Relaxed structures from a DFT study of Ru substituting for Cu at the (211) twin boundary in θ-CuAl2

They can include metastable forms and reference structures, such as a clean host or a free molecule. Learned potentials proposed many of the starting structures, and made any amorphous part.

A periodic cell (Al96Cu47Ru), relaxed in r2SCAN with the first 24 atoms held:
144
Lattice="6.8402 -4.8015 0 1.689 9.603 0 0 0 28.1067" pbc="T T T"
Cu 1.464 2.077 0.713
Cu 2.308 6.878 0.713
Al 4.456 -0.753 1.02
Al 5.3 4.048 1.02
Al 5.98 -3.622 1.318
Al 6.825 1.18 1.318
Al 1.536 -0.371 1.495
Al 2.381 4.43 1.495
Al 3.8 1.877 1.702
Al 4.644 6.678 1.702
Cu 6.787 -1.255 1.821
Cu 7.631 3.546 1.821
Cu 1.587 2.341 26.371
Cu 2.431 7.142 26.371
Al 5.429 0.671 26.752
Al 6.273 5.473 26.752
Al 0.71 0.084 27.033
Al 1.554 4.885 27.033
Al 2.979 -1.721 27.088
Al 3.823 3.08 27.088
Al 6.177 -1.979 27.387
Al 7.022 2.823 27.387
Cu 3.087 0.707 27.653
Cu 3.932 5.509 27.653
Cu 5.325 0.293 3.056
Cu 6.169 5.093 3.056
Al 1.454 2.05 3.262
Al 2.299 6.853 3.265
Al 5.31 -2.192 3.706
Al 3.003 -0.577 3.675
Al 6.155 2.61 3.707
Al 3.848 4.226 3.674
Al 7.635 -0.094 4.005
Al 8.479 4.708 4.005
Cu 3.803 1.753 4.238
Cu 4.649 6.556 4.239
Cu 2.294 3.208 5.4
Cu 3.138 8.011 5.405
Al 5.299 0.219 5.608
Al 6.144 5.019 5.609
Al 6.797 -2.439 5.923
Al 7.644 2.364 5.925
Al 2.312 0.744 6.061
Al 3.156 5.543 6.058
Al 3.807 -1.901 6.346
Al 4.652 2.902 6.346
Cu 7.645 -0.115 6.558
Cu 8.489 4.69 6.558
Cu 5.302 -3.442 7.724
Cu 6.145 1.358 7.718
Al 2.297 3.141 7.955
Al 3.138 7.942 7.958
Al 6.131 -1.117 8.349
Al 3.801 0.5 8.291
Al 6.975 3.684 8.344
Al 4.646 5.3 8.289
Al 0.813 1.013 8.687
Al 1.656 5.808 8.683
Cu 3.791 -1.973 8.893
Cu 4.638 2.829 8.89
Cu 2.309 -0.526 10.099
Cu 3.156 4.269 10.102
Al 6.139 1.302 10.249
Al 5.299 -3.484 10.258
Al 1.666 8.207 10.532
Al 0.815 3.407 10.551
Al 3.204 1.794 10.77
Al 4.032 6.599 10.755
Al 4.642 -0.801 11.016
Al 5.495 4.002 10.998
Cu 0.807 0.932 11.238
Cu 1.643 5.719 11.229
Cu 6.121 -2.327 12.314
Cu 6.974 2.475 12.281
Al 2.288 -0.65 12.671
Al 3.141 4.144 12.668
Al 7.047 -0.062 13.025
Al 7.873 4.724 12.974
Al 4.749 1.729 13.056
Al 5.569 6.529 13.053
Al 1.546 1.996 13.305
Al 2.394 6.803 13.281
Cu 4.63 -0.709 13.582
Cu 5.48 4.103 13.559
Cu 7.024 2.696 14.738
Cu 6.251 -2.081 14.762
Al 3.22 0.717 15.053
Al 4.066 5.543 15.067
Al 2.54 8.397 15.343
Al 1.729 3.585 15.366
Al 6.099 0.366 15.533
Al 6.997 5.157 15.515
Al 3.894 -1.897 15.735
Al 4.708 2.923 15.759
Cu 1.695 6.052 15.779
Cu 0.882 1.204 15.863
Cu 2.36 -0.336 17.1
Ru 3.216 4.453 17.099
Al 6.2 -2.093 17.319
Al 7.083 2.702 17.298
Al 5.521 5.311 17.715
Al 3.203 6.913 17.737
Al 4.715 0.503 17.768
Al 2.391 2.16 17.775
Al 0.051 0.051 18.06
Al 0.93 4.833 18.052
Cu 3.878 -1.789 18.304
Cu 4.798 2.944 18.353
Cu 5.371 -3.267 19.459
Cu 6.296 1.538 19.474
Al 2.389 -0.236 19.652
Al 3.255 4.545 19.652
Al 0.887 2.404 20
Al 1.775 7.214 20.007
Al 5.403 -0.798 20.123
Al 6.26 4.003 20.145
Al 3.921 1.846 20.445
Al 4.721 6.681 20.423
Cu 0.059 0.089 20.621
Cu 0.897 4.881 20.651
Cu 2.41 3.42 21.783
Cu 3.246 8.242 21.808
Al 5.406 -3.152 22.008
Al 6.264 1.634 22.04
Al 3.906 -0.502 22.353
Al 1.56 1.111 22.421
Al 4.743 4.29 22.353
Al 2.427 5.896 22.41
Al 6.894 -1.026 22.768
Al 7.737 3.784 22.755
Cu 3.913 1.956 22.973
Cu 4.758 6.77 22.961
Cu 5.398 0.524 24.181
Cu 6.24 5.33 24.167
Al 2.414 3.495 24.318
Al 3.262 8.298 24.331
Al 6.892 -3.396 24.612
Al 7.741 1.407 24.609
Al 4.523 -1.802 24.818
Al 5.367 3.004 24.822
Al 3.067 0.798 25.094
Al 3.914 5.601 25.092
Cu 6.909 -0.914 25.31
Cu 7.748 3.89 25.307

A periodic cell (Al96Cu47Ru), relaxed in r2SCAN with the first 24 atoms held:
144
Lattice="6.8402 -4.8015 0 1.689 9.603 0 0 0 28.1067" pbc="T T T"
Cu 1.464 2.077 0.713
Cu 2.308 6.878 0.713
Al 4.456 -0.753 1.02
Al 5.3 4.048 1.02
Al 5.98 -3.622 1.318
Al 6.825 1.18 1.318
Al 1.536 -0.371 1.495
Al 2.381 4.43 1.495
Al 3.8 1.877 1.702
Al 4.644 6.678 1.702
Cu 6.787 -1.255 1.821
Cu 7.631 3.546 1.821
Cu 1.587 2.341 26.371
Cu 2.431 7.142 26.371
Al 5.429 0.671 26.752
Al 6.273 5.473 26.752
Al 0.71 0.084 27.033
Al 1.554 4.885 27.033
Al 2.979 -1.721 27.088
Al 3.823 3.08 27.088
Al 6.177 -1.979 27.387
Al 7.022 2.823 27.387
Cu 3.087 0.707 27.653
Cu 3.932 5.509 27.653
Cu 5.325 0.298 3.057
Cu 6.171 5.099 3.057
Al 1.458 2.06 3.269
Al 2.302 6.86 3.265
Al 5.312 -2.186 3.709
Al 3.005 -0.564 3.677
Al 6.155 2.616 3.711
Al 3.848 4.236 3.677
Al 7.634 -0.082 4.01
Al 8.481 4.717 4.005
Cu 3.807 1.768 4.241
Cu 4.649 6.565 4.238
Cu 2.297 3.23 5.409
Cu 3.14 8.026 5.404
Al 5.301 0.239 5.618
Al 6.148 5.034 5.611
Al 6.804 -2.417 5.927
Al 7.642 2.383 5.932
Al 2.314 0.762 6.056
Al 3.16 5.563 6.068
Al 3.808 -1.888 6.338
Al 4.653 2.919 6.353
Cu 7.646 -0.087 6.567
Cu 8.492 4.707 6.562
Cu 5.309 -3.423 7.722
Cu 6.151 1.385 7.744
Al 2.303 3.17 7.965
Al 3.144 7.967 7.953
Al 6.136 -1.098 8.348
Al 3.804 0.533 8.285
Al 4.646 5.325 8.297
Al 6.981 3.712 8.362
Al 0.817 1.035 8.691
Al 1.66 5.839 8.702
Cu 3.797 -1.949 8.873
Cu 4.642 2.863 8.902
Cu 2.318 -0.494 10.075
Cu 3.156 4.299 10.126
Al 5.306 -3.472 10.253
Al 6.146 1.365 10.286
Al 0.833 3.445 10.544
Al 1.67 8.263 10.579
Al 4.04 6.632 10.744
Al 3.204 1.825 10.781
Al 4.651 -0.766 10.978
Al 5.478 4.034 11.045
Cu 1.646 5.768 11.246
Cu 0.821 0.952 11.253
Cu 6.136 -2.269 12.257
Cu 6.997 2.55 12.332
Al 2.3 -0.692 12.63
Al 3.147 4.181 12.714
Al 7.028 -0.022 13.012
Al 5.625 6.536 12.999
Al 4.756 1.777 13.086
Al 8.079 4.807 13.225
Al 1.552 2.036 13.317
Al 2.406 6.799 13.306
Cu 4.586 -0.665 13.552
Cu 5.545 4.146 13.618
Cu 6.127 -2.058 14.681
Cu 7.066 2.631 14.769
Al 3.258 0.733 15.112
Al 4.09 5.551 15.08
Al 1.63 3.557 15.42
Al 2.619 8.277 15.443
Al 6.092 0.344 15.541
Al 6.975 5.122 15.626
Ru 0.875 1.123 15.706
Al 3.895 -1.892 15.759
Al 4.771 2.929 15.768
Cu 1.726 5.976 15.896
Cu 3.205 4.458 17.109
Cu 2.415 -0.404 17.172
Al 6.273 -2.16 17.251
Al 7.061 2.679 17.348
Al 2.312 2.095 17.674
Al 4.695 0.511 17.768
Al 5.507 5.306 17.781
Al 3.237 6.898 17.82
Al 0.075 0.031 18.004
Al 0.874 4.815 18.079
Cu 3.929 -1.824 18.314
Cu 4.679 2.975 18.309
Cu 5.416 -3.27 19.468
Cu 6.231 1.542 19.471
Al 2.414 -0.276 19.693
Al 3.228 4.547 19.669
Al 0.918 2.396 19.967
Al 1.729 7.201 20.002
Al 5.394 -0.806 20.138
Al 6.229 4.003 20.121
Al 3.88 1.858 20.427
Al 4.749 6.645 20.431
Cu 0.061 0.068 20.607
Cu 0.887 4.874 20.634
Cu 2.393 3.413 21.787
Cu 3.243 8.205 21.791
Al 5.41 -3.177 22.016
Al 6.247 1.643 22.024
Al 3.894 -0.518 22.364
Al 1.565 1.087 22.398
Al 4.741 4.28 22.36
Al 2.405 5.887 22.42
Al 6.884 -1.03 22.762
Al 7.736 3.77 22.757
Cu 3.901 1.954 22.971
Cu 4.751 6.751 22.969
Cu 5.393 0.521 24.172
Cu 6.242 5.319 24.167
Al 2.41 3.491 24.32
Al 3.254 8.291 24.32
Al 6.896 -3.403 24.602
Al 7.735 1.401 24.613
Al 4.521 -1.809 24.818
Al 5.366 2.995 24.819
Al 3.065 0.79 25.095
Al 3.909 5.593 25.092
Cu 6.903 -0.92 25.309
Cu 7.749 3.885 25.313

A periodic cell (Al96Cu47Ru), relaxed in r2SCAN with the first 24 atoms held:
144
Lattice="6.8402 -4.8015 0 1.689 9.603 0 0 0 28.1067" pbc="T T T"
Cu 1.464 2.077 0.713
Cu 2.308 6.878 0.713
Al 4.456 -0.753 1.02
Al 5.3 4.048 1.02
Al 5.98 -3.622 1.318
Al 6.825 1.18 1.318
Al 1.536 -0.371 1.495
Al 2.381 4.43 1.495
Al 3.8 1.877 1.702
Al 4.644 6.678 1.702
Cu 6.787 -1.255 1.821
Cu 7.631 3.546 1.821
Cu 1.587 2.341 26.371
Cu 2.431 7.142 26.371
Al 5.429 0.671 26.752
Al 6.273 5.473 26.752
Al 0.71 0.084 27.033
Al 1.554 4.885 27.033
Al 2.979 -1.721 27.088
Al 3.823 3.08 27.088
Al 6.177 -1.979 27.387
Al 7.022 2.823 27.387
Cu 3.087 0.707 27.653
Cu 3.932 5.509 27.653
Cu 5.323 0.29 3.06
Cu 6.172 5.088 3.058
Al 1.456 2.048 3.261
Al 2.298 6.848 3.259
Al 5.31 -2.196 3.705
Al 3.001 -0.584 3.671
Al 6.156 2.604 3.707
Al 3.846 4.214 3.675
Al 7.638 -0.099 4
Al 8.481 4.701 4.014
Cu 3.803 1.746 4.242
Cu 4.647 6.54 4.229
Cu 2.297 3.203 5.403
Cu 3.142 7.994 5.393
Al 5.296 0.204 5.615
Al 6.145 4.994 5.604
Al 6.809 -2.465 5.927
Al 7.633 2.354 5.924
Al 2.303 0.73 6.065
Al 3.154 5.539 6.066
Al 3.821 -1.939 6.329
Al 4.649 2.884 6.361
Cu 7.641 -0.118 6.542
Cu 8.495 4.664 6.57
Cu 5.3 -3.481 7.708
Cu 6.145 1.331 7.734
Al 2.277 3.126 7.944
Al 3.164 7.886 7.922
Al 6.158 -1.149 8.331
Al 3.822 0.442 8.264
Al 6.956 3.644 8.343
Al 4.653 5.249 8.286
Al 0.827 0.97 8.714
Al 1.645 5.791 8.708
Cu 3.84 -2.031 8.881
Cu 4.598 2.773 8.904
Cu 2.354 -0.639 10.034
Cu 3.138 4.25 10.098
Al 5.333 -3.547 10.288
Al 6.124 1.27 10.271
Al 1.659 8.2 10.542
Al 0.792 3.343 10.566
Al 4.067 6.531 10.733
Al 3.153 1.735 10.779
Al 4.622 -0.843 11.022
Al 5.446 3.953 11.018
Ru 0.806 0.885 11.274
Cu 1.64 5.694 11.262
Cu 6.95 2.442 12.313
Cu 6.048 -2.284 12.376
Al 2.245 -0.661 12.668
Al 3.125 4.132 12.713
Al 6.983 -0.052 13.026
Al 7.869 4.708 12.995
Al 4.726 1.75 13.091
Al 5.512 6.57 13.085
Al 1.507 1.99 13.337
Al 2.371 6.765 13.35
Cu 4.581 -0.688 13.611
Cu 5.484 4.129 13.598
Cu 6.221 -2.025 14.811
Cu 7.07 2.708 14.756
Al 3.243 0.767 15.108
Al 4.081 5.551 15.1
Al 1.719 3.621 15.368
Al 2.551 8.412 15.399
Al 7.004 5.187 15.54
Al 6.147 0.388 15.588
Al 3.889 -1.873 15.787
Al 4.752 2.939 15.774
Cu 0.9 1.253 15.864
Cu 1.745 6.046 15.889
Cu 2.367 -0.29 17.132
Cu 3.212 4.502 17.125
Al 6.242 -2.041 17.343
Al 7.083 2.754 17.32
Al 5.548 5.38 17.736
Al 4.68 0.583 17.762
Al 2.375 2.193 17.763
Al 3.23 6.991 17.768
Al 0.056 0.093 18.066
Al 0.906 4.901 18.082
Cu 3.889 -1.754 18.32
Cu 4.739 3.055 18.313
Cu 5.408 -3.206 19.474
Cu 6.25 1.605 19.477
Al 2.398 -0.212 19.681
Al 3.24 4.589 19.68
Al 0.905 2.447 19.995
Al 1.75 7.246 19.996
Al 5.394 -0.74 20.127
Al 6.233 4.067 20.13
Al 3.893 1.907 20.423
Al 4.737 6.701 20.423
Cu 0.057 0.116 20.626
Cu 0.9 4.924 20.629
Cu 2.4 3.449 21.796
Cu 3.248 8.25 21.796
Al 5.412 -3.134 22.027
Al 6.254 1.674 22.029
Al 3.903 -0.491 22.362
Al 1.572 1.123 22.411
Al 4.746 4.308 22.368
Al 2.417 5.924 22.414
Al 6.896 -0.996 22.762
Al 7.743 3.803 22.764
Cu 3.909 1.977 22.968
Cu 4.756 6.779 22.968
Cu 5.4 0.538 24.173
Cu 6.246 5.34 24.173
Al 2.413 3.506 24.328
Al 3.259 8.306 24.328
Al 6.896 -3.391 24.607
Al 7.739 1.411 24.607
Al 4.526 -1.79 24.819
Al 5.369 3.011 24.819
Al 3.071 0.804 25.091
Al 3.916 5.606 25.09
Cu 6.905 -0.91 25.313
Cu 7.751 3.892 25.313

A periodic cell (Al96Cu47Ru), relaxed in r2SCAN with the first 24 atoms held:
144
Lattice="6.8402 -4.8015 0 1.689 9.603 0 0 0 28.1067" pbc="T T T"
Cu 1.464 2.077 0.713
Cu 2.308 6.878 0.713
Al 4.456 -0.753 1.02
Al 5.3 4.048 1.02
Al 5.98 -3.622 1.318
Al 6.825 1.18 1.318
Al 1.536 -0.371 1.495
Al 2.381 4.43 1.495
Al 3.8 1.877 1.702
Al 4.644 6.678 1.702
Cu 6.787 -1.255 1.821
Cu 7.631 3.546 1.821
Cu 1.587 2.341 26.371
Cu 2.431 7.142 26.371
Al 5.429 0.671 26.752
Al 6.273 5.473 26.752
Al 0.71 0.084 27.033
Al 1.554 4.885 27.033
Al 2.979 -1.721 27.088
Al 3.823 3.08 27.088
Al 6.177 -1.979 27.387
Al 7.022 2.823 27.387
Cu 3.087 0.707 27.653
Cu 3.932 5.509 27.653
Cu 5.324 0.291 3.056
Cu 6.169 5.092 3.055
Al 1.456 2.049 3.263
Al 2.299 6.85 3.264
Al 5.308 -2.194 3.706
Al 3.004 -0.58 3.677
Al 6.154 2.608 3.704
Al 3.848 4.221 3.673
Al 7.636 -0.094 4.003
Al 8.478 4.705 4.007
Cu 3.804 1.753 4.236
Cu 4.647 6.55 4.238
Cu 2.296 3.207 5.402
Cu 3.138 8.007 5.406
Al 5.297 0.218 5.607
Al 6.141 5.008 5.608
Al 6.799 -2.448 5.922
Al 7.638 2.358 5.923
Al 2.311 0.741 6.056
Al 3.157 5.539 6.059
Al 3.814 -1.908 6.335
Al 4.649 2.891 6.357
Cu 7.641 -0.123 6.551
Cu 8.485 4.678 6.562
Cu 5.305 -3.451 7.723
Cu 6.151 1.347 7.724
Al 2.301 3.13 7.953
Al 3.14 7.926 7.957
Al 3.798 0.501 8.281
Al 4.654 5.28 8.294
Al 6.13 -1.123 8.351
Al 6.97 3.675 8.363
Al 0.818 1.002 8.687
Al 1.661 5.782 8.682
Cu 3.795 -1.972 8.868
Cu 4.648 2.816 8.911
Cu 2.314 -0.532 10.084
Cu 3.146 4.25 10.083
Al 5.293 -3.5 10.244
Al 6.158 1.272 10.247
Al 0.82 3.381 10.542
Al 1.673 8.169 10.527
Al 4.018 6.598 10.699
Al 3.174 1.776 10.751
Al 4.634 -0.818 11.022
Al 5.486 3.992 11.057
Cu 0.786 0.883 11.242
Cu 1.676 5.684 11.254
Cu 6.13 -2.334 12.297
Cu 7.005 2.391 12.296
Al 2.286 -0.703 12.666
Al 3.17 4.096 12.698
Al 7.074 -0.128 13.028
Al 4.742 1.723 13.041
Al 7.87 4.68 12.987
Al 5.572 6.497 12.994
Al 1.518 1.956 13.32
Al 2.398 6.749 13.329
Cu 4.62 -0.723 13.592
Ru 5.508 4.095 13.607
Cu 6.231 -2.109 14.761
Cu 7.134 2.593 14.783
Al 3.23 0.727 15.082
Al 4.138 5.532 15.107
Al 1.713 3.55 15.415
Al 2.595 8.347 15.411
Al 6.954 5.116 15.523
Al 6.165 0.313 15.57
Al 4.758 2.902 15.731
Al 3.897 -1.872 15.785
Cu 0.866 1.18 15.864
Cu 1.796 5.983 15.89
Cu 2.368 -0.309 17.14
Cu 3.212 4.474 17.148
Al 6.232 -2.091 17.313
Al 7.101 2.683 17.332
Al 4.692 0.564 17.737
Al 2.384 2.155 17.763
Al 5.544 5.37 17.752
Al 3.246 6.96 17.785
Al 0.037 0.05 18.061
Al 0.908 4.839 18.095
Cu 3.895 -1.755 18.329
Cu 4.748 3.028 18.296
Cu 5.411 -3.22 19.467
Cu 6.252 1.569 19.472
Al 2.4 -0.214 19.687
Al 3.248 4.565 19.683
Al 0.909 2.429 19.996
Al 1.746 7.23 19.993
Al 5.386 -0.754 20.137
Al 6.233 4.044 20.119
Al 3.901 1.896 20.422
Al 4.737 6.691 20.419
Cu 0.053 0.104 20.627
Cu 0.901 4.904 20.642
Cu 2.403 3.435 21.798
Cu 3.242 8.24 21.795
Al 5.407 -3.143 22.022
Al 6.251 1.658 22.027
Al 3.899 -0.499 22.366
Al 1.573 1.111 22.414
Al 4.752 4.3 22.359
Al 2.417 5.912 22.419
Al 6.893 -1.011 22.765
Al 7.737 3.792 22.762
Cu 3.911 1.972 22.973
Cu 4.753 6.77 22.964
Cu 5.399 0.532 24.172
Cu 6.244 5.333 24.171
Al 2.412 3.501 24.328
Al 3.258 8.3 24.326
Al 6.894 -3.393 24.609
Al 7.738 1.409 24.61
Al 4.523 -1.796 24.817
Al 5.371 3.007 24.821
Al 3.069 0.801 25.091
Al 3.913 5.603 25.091
Cu 6.905 -0.911 25.312
Cu 7.751 3.891 25.313

A periodic cell (Al96Cu47Ru), relaxed in r2SCAN with the first 24 atoms held:
144
Lattice="6.8402 -4.8015 0 1.689 9.603 0 0 0 28.1067" pbc="T T T"
Cu 1.464 2.077 0.713
Cu 2.308 6.878 0.713
Al 4.456 -0.753 1.02
Al 5.3 4.048 1.02
Al 5.98 -3.622 1.318
Al 6.825 1.18 1.318
Al 1.536 -0.371 1.495
Al 2.381 4.43 1.495
Al 3.8 1.877 1.702
Al 4.644 6.678 1.702
Cu 6.787 -1.255 1.821
Cu 7.631 3.546 1.821
Cu 1.587 2.341 26.371
Cu 2.431 7.142 26.371
Al 5.429 0.671 26.752
Al 6.273 5.473 26.752
Al 0.71 0.084 27.033
Al 1.554 4.885 27.033
Al 2.979 -1.721 27.088
Al 3.823 3.08 27.088
Al 6.177 -1.979 27.387
Al 7.022 2.823 27.387
Cu 3.087 0.707 27.653
Cu 3.932 5.509 27.653
Cu 5.322 0.288 3.053
Cu 6.165 5.089 3.055
Al 1.449 2.042 3.26
Al 2.296 6.845 3.261
Al 5.305 -2.198 3.704
Al 2.998 -0.588 3.671
Al 6.149 2.606 3.706
Al 3.843 4.215 3.675
Al 7.63 -0.101 4.005
Al 8.474 4.7 4.006
Cu 3.799 1.742 4.234
Cu 4.643 6.543 4.241
Cu 2.285 3.195 5.393
Cu 3.129 7.998 5.399
Al 5.288 0.2 5.605
Al 6.135 5.001 5.606
Al 6.786 -2.457 5.922
Al 7.63 2.344 5.925
Al 2.301 0.729 6.05
Al 3.139 5.53 6.057
Al 3.798 -1.918 6.345
Al 4.64 2.88 6.342
Cu 7.628 -0.138 6.553
Cu 8.478 4.671 6.556
Cu 5.289 -3.466 7.723
Cu 6.133 1.331 7.724
Al 2.271 3.101 7.94
Al 3.129 7.915 7.951
Al 3.783 0.472 8.28
Al 6.956 3.661 8.333
Al 4.628 5.271 8.287
Al 6.116 -1.142 8.354
Al 0.788 0.973 8.701
Al 1.644 5.774 8.673
Cu 3.779 -1.998 8.883
Cu 4.611 2.795 8.878
Cu 2.306 -0.542 10.087
Cu 3.112 4.225 10.074
Al 6.103 1.243 10.238
Al 5.277 -3.519 10.265
Al 1.656 8.178 10.502
Al 0.789 3.359 10.563
Al 3.982 6.578 10.718
Al 3.189 1.765 10.792
Al 4.622 -0.859 11.033
Al 5.429 3.983 10.974
Cu 1.631 5.679 11.228
Cu 0.787 0.878 11.258
Cu 6.928 2.454 12.192
Cu 6.106 -2.385 12.346
Al 2.284 -0.702 12.666
Al 3.075 4.107 12.666
Al 7.004 -0.071 13.006
Al 7.807 4.659 12.955
Al 5.517 6.539 12.973
Al 4.78 1.733 13.122
Al 1.502 1.933 13.347
Al 2.323 6.767 13.328
Cu 5.382 4.134 13.511
Cu 4.614 -0.727 13.598
Ru 7.145 2.77 14.728
Cu 6.277 -2.041 14.795
Al 3.242 0.733 15.087
Al 4.099 5.548 15.058
Al 1.798 3.579 15.376
Al 2.565 8.393 15.413
Al 6.224 0.444 15.546
Al 7.032 5.138 15.557
Al 3.931 -1.895 15.77
Al 4.815 2.913 15.754
Cu 0.936 1.259 15.914
Cu 1.829 5.984 15.954
Cu 2.387 -0.306 17.132
Cu 3.285 4.49 17.128
Al 6.27 -2.039 17.336
Al 7.134 2.763 17.295
Al 4.729 0.577 17.726
Al 2.421 2.182 17.782
Al 5.591 5.385 17.763
Al 3.291 6.973 17.801
Al 0.078 0.101 18.1
Al 0.954 4.871 18.103
Cu 3.931 -1.743 18.311
Cu 4.764 3.045 18.323
Cu 5.428 -3.19 19.502
Cu 6.289 1.603 19.458
Al 2.423 -0.207 19.681
Al 3.282 4.579 19.697
Al 0.926 2.454 20
Al 1.77 7.251 19.994
Al 5.416 -0.72 20.123
Al 6.265 4.062 20.131
Al 3.92 1.905 20.422
Al 4.759 6.713 20.417
Cu 0.08 0.124 20.639
Cu 0.93 4.926 20.639
Cu 2.419 3.451 21.809
Cu 3.264 8.256 21.802
Al 5.43 -3.124 22.041
Al 6.267 1.673 22.021
Al 3.925 -0.488 22.358
Al 1.588 1.126 22.422
Al 4.764 4.312 22.366
Al 2.43 5.932 22.424
Al 6.91 -0.989 22.765
Al 7.755 3.806 22.767
Cu 3.925 1.98 22.967
Cu 4.768 6.786 22.965
Cu 5.409 0.543 24.176
Cu 6.25 5.343 24.175
Al 2.423 3.506 24.335
Al 3.266 8.307 24.334
Al 6.899 -3.388 24.609
Al 7.744 1.415 24.609
Al 4.533 -1.786 24.82
Al 5.377 3.014 24.825
Al 3.079 0.808 25.093
Al 3.92 5.611 25.091
Cu 6.911 -0.906 25.313
Cu 7.755 3.895 25.314

A periodic cell (Al96Cu47Ru), relaxed in r2SCAN with the first 24 atoms held:
144
Lattice="6.8402 -4.8015 0 1.689 9.603 0 0 0 28.1067" pbc="T T T"
Cu 1.464 2.077 0.713
Cu 2.308 6.878 0.713
Al 4.456 -0.753 1.02
Al 5.3 4.048 1.02
Al 5.98 -3.622 1.318
Al 6.825 1.18 1.318
Al 1.536 -0.371 1.495
Al 2.381 4.43 1.495
Al 3.8 1.877 1.702
Al 4.644 6.678 1.702
Cu 6.787 -1.255 1.821
Cu 7.631 3.546 1.821
Cu 1.587 2.341 26.371
Cu 2.431 7.142 26.371
Al 5.429 0.671 26.752
Al 6.273 5.473 26.752
Al 0.71 0.084 27.033
Al 1.554 4.885 27.033
Al 2.979 -1.721 27.088
Al 3.823 3.08 27.088
Al 6.177 -1.979 27.387
Al 7.022 2.823 27.387
Cu 3.087 0.707 27.653
Cu 3.932 5.509 27.653
Cu 5.321 0.282 3.053
Cu 6.165 5.083 3.057
Al 1.447 2.031 3.255
Al 2.293 6.838 3.259
Al 5.298 -2.204 3.698
Al 2.997 -0.604 3.673
Al 6.149 2.599 3.702
Al 3.842 4.202 3.672
Al 7.629 -0.113 4.004
Al 8.475 4.689 4.009
Cu 3.799 1.724 4.235
Cu 4.638 6.529 4.244
Cu 2.284 3.171 5.382
Cu 3.126 7.981 5.402
Al 5.287 0.175 5.604
Al 6.132 4.983 5.607
Al 6.781 -2.481 5.912
Al 7.628 2.318 5.918
Al 2.304 0.708 6.059
Al 3.135 5.511 6.06
Al 3.793 -1.935 6.349
Al 4.646 2.851 6.337
Cu 7.63 -0.174 6.545
Cu 8.479 4.652 6.558
Cu 5.289 -3.485 7.717
Cu 6.14 1.297 7.72
Al 2.288 3.053 7.925
Al 3.103 7.873 7.958
Al 3.789 0.419 8.297
Al 6.958 3.629 8.312
Al 4.641 5.221 8.275
Al 6.115 -1.165 8.356
Al 0.789 0.938 8.707
Al 1.659 5.703 8.66
Cu 3.764 -2.047 8.889
Cu 4.621 2.749 8.864
Cu 2.243 -0.635 10.101
Cu 3.172 4.169 10.084
Al 5.264 -3.572 10.257
Al 6.136 1.204 10.255
Al 0.811 3.286 10.522
Al 1.572 8.085 10.559
Al 3.128 1.704 10.709
Al 4.039 6.495 10.747
Al 4.586 -0.901 11.019
Al 5.501 3.884 11.028
Cu 1.701 5.585 11.197
Cu 0.771 0.837 11.262
Cu 6.089 -2.422 12.329
Ru 6.917 2.328 12.346
Al 2.253 -0.718 12.696
Al 3.116 4.103 12.689
Al 6.986 -0.162 12.913
Al 4.641 1.706 13.004
Al 7.793 4.601 12.959
Al 5.53 6.504 13.066
Al 1.508 1.952 13.341
Al 2.322 6.736 13.347
Cu 4.581 -0.742 13.595
Cu 5.415 4.091 13.65
Cu 6.269 -1.996 14.773
Cu 7.103 2.822 14.868
Al 3.26 0.758 15.083
Al 4.081 5.562 15.095
Al 1.725 3.678 15.389
Al 2.61 8.467 15.362
Al 6.196 0.458 15.489
Al 7.047 5.249 15.543
Al 3.91 -1.877 15.779
Al 4.742 2.945 15.802
Cu 0.945 1.308 15.888
Cu 1.786 6.11 15.923
Cu 2.405 -0.255 17.127
Cu 3.233 4.553 17.154
Al 6.265 -2.001 17.326
Al 7.111 2.814 17.362
Al 4.742 0.611 17.72
Al 5.569 5.42 17.736
Al 2.42 2.23 17.769
Al 3.258 7.044 17.787
Al 0.097 0.147 18.074
Al 0.923 4.932 18.081
Cu 3.921 -1.711 18.315
Cu 4.754 3.089 18.327
Cu 5.432 -3.164 19.475
Cu 6.27 1.628 19.472
Al 2.421 -0.183 19.684
Al 3.26 4.618 19.697
Al 0.928 2.477 19.999
Al 1.764 7.279 20.009
Al 5.407 -0.702 20.132
Al 6.257 4.1 20.126
Al 3.91 1.934 20.424
Al 4.757 6.739 20.417
Cu 0.077 0.151 20.63
Cu 0.918 4.949 20.636
Cu 2.414 3.474 21.807
Cu 3.261 8.278 21.804
Al 5.424 -3.107 22.029
Al 6.266 1.692 22.031
Al 3.916 -0.473 22.366
Al 1.584 1.148 22.419
Al 4.761 4.327 22.36
Al 2.429 5.95 22.42
Al 6.909 -0.976 22.764
Al 7.755 3.825 22.76
Cu 3.922 1.995 22.97
Cu 4.766 6.798 22.966
Cu 5.408 0.551 24.175
Cu 6.252 5.352 24.17
Al 2.42 3.514 24.335
Al 3.264 8.315 24.334
Al 6.899 -3.383 24.609
Al 7.744 1.419 24.609
Al 4.532 -1.779 24.821
Al 5.376 3.024 24.823
Al 3.076 0.814 25.09
Al 3.921 5.619 25.088
Cu 6.909 -0.902 25.314
Cu 7.753 3.9 25.314
